Simulation summary

We ran PBEsol on half-Heusler VFeSb (same cell size and shape as NbFeSb) and found that its wavenumber of the lowest-lying optical phonon at the Brillouin zone centre (negative if imaginary) is 184.8 cm-1.